Computed values

crystal; symmetry; system; measured; method; remark; surface energy [J/m²]
cubic KTl2Bi; Fm-3m; (110) face, 5.8 Å thick layer; -; PBE; -; 0.17
CdZnSSe; P3m1; (11-20) surface, 8.2 Å film; -; PBEsol; doubtful: it includes the strain energy of another functional's geometry; 0.26
hexagonal ZrN; P63/mmc; (10-10) face, 5.5 Å thick layer; -; rev-vdW-DF2; doubtful: it includes the strain energy of another functional's geometry; 2.30
orthorhombic VNbO4; Imm2; (100) face, 7.9 Å thick layer; -; PBEsol; -; 0.57
alpha-cristobalite SiO2; P41212; (001) face, 7.1 Å thick layer; SiO2 (phase not stated): mean surface energy 0.307 J/m² (silica); BKS (force field); -; 3.12
trigonal MgSiN2; P3m1; (11-20) face, 7.8 Å thick layer; -; PBE; -; 0.88
wurtzite GaP; -; (10-10) face, 6.6 Å thick layer; GaP (zinc-blende, F-43m): surface energy 1.9 J/m² ((110) face); PBE; doubtful: it includes the strain energy of another functional's geometry; 0.63
tetragonal Zr3Ga2; P4/mbm; (100) face, 3.6 Å thick layer; -; PBE; doubtful: it includes the strain energy of another functional's geometry; 2.07
L12 LaTl3; -; (111) face, 11.1 Å thick layer; -; PBE; doubtful: it includes the strain energy of another functional's geometry; 0.54
orthorhombic CoNiGe2; Pmn21; (010) face, 16.0 Å thick layer; -; RPBE; doubtful: it includes the strain energy of another functional's geometry; 1.85
FeB-type TiSi; -; (100) face, 9.8 Å thick layer; -; PBEsol; doubtful: it includes the strain energy of another functional's geometry; 2.54
monoclinic AlTaO4; P2/c; (001) face, 9.8 Å thick layer; -; CHGNet 0.3.0+D3(BJ) (machine-learned potential); -; 1.45
orthorhombic CaGa; Cmcm; (100) face, 5.9 Å thick layer; -; PBEsol; -; 0.77
cubic AgCo3; Pm-3m; (111) face, 8.5 Å thick layer; -; PBE; -; 1.34
Ti; P6/mmm; (11-20) surface, 11.3 Å film; Ti (phase not stated): mean surface energy 1.7 J/m² (high temperature, printed temperature unit doubtful); PBEsol; -; 2.25
InGaZnO4; R3m; (11-20) surface, 8.2 Å film; -; PET-MAD-S 1.6 (machine-learned potential); -; 1.26
AlGaMgO4; R3m; (11-20) surface, 6.3 Å film; -; CHGNet 0.3.0 (machine-learned potential); -; 0.63
trigonal ordered Ga0.75Al0.25N; P3m1; (11-20) face, 4.8 Å thick layer; -; WC; doubtful: it includes the strain energy of another functional's geometry; 2.11
In; P63/mmc; (10-10) surface, 11.6 Å film; In (I4/mmm): mean surface energy 0.674 J/m² (high temperature, near melting point); PBE; doubtful: it includes the strain energy of another functional's geometry; 0.28
TiFe; Pm-3m; (110) surface, 12.4 Å film; -; EAM (force field); -; 1.79
Pb4SnSe5; R-3m; (11-20) surface, 6.6 Å film; -; PBE; -; 0.45
monoclinic AgAlSeTe; Cc; (010) face, 4.4 Å thick layer; -; PET-OMat-S (machine-learned potential); -; 0.19
chalcopyrite MgSiP2; -; (110) face, 8.1 Å thick layer; -; PBEsol; -; 0.88
h-TiAl2; -; (010) face, 12.0 Å thick layer; -; LDA; -; 1.82
trigonal ordered Cd0.5Zn0.5Te; P3m1; (11-20) face, 6.6 Å thick layer; -; PBE; -; 0.21
tetragonal NaPb; P4/mmm; (110) face, 7.1 Å thick layer; -; PBE+SOC; doubtful: it includes the strain energy of another functional's geometry; 0.37
trigonal CdHgSTe; P3m1; (11-20) face, 8.9 Å thick layer; -; r2SCAN+D4; doubtful: it includes the strain energy of another functional's geometry; 0.21
TiCoSi4; Amm2; (010) surface, 6.9 Å film; -; PBEsol; -; 1.46
trigonal In3NAs2; P3m1; (11-20) face, 8.1 Å thick layer; -; PET-OMat-S (machine-learned potential); -; 0.26
ZnTe; -; (110) face, 6.6 Å thick layer; surface energy 0.56 J/m² ((110) face, fracture energy, fracture experiments); PET-MAD-S 1.6 (machine-learned potential); -; 0.38
orthorhombic Al3As2Sb; Imm2; (100) face, 4.1 Å thick layer; -; PBEsol; -; 0.60
rhombohedral Sn2PbSi; R3m; (11-20) face, 4.5 Å thick layer; -; PBE+SOC; doubtful: it includes the strain energy of another functional's geometry; 0.47